1. Mg₃CdO₄ (Pm3̄m), -0.5% isotropic strain within the (111) plane: DFT (PBE) mean atomic volume 10.8 A^3/atom